Compound; Symmetry; Case; Method; Atomic volume [Å³ per atom]
Al4NPAs2; R3m; 3 GPa; DFT (PBEsol); 18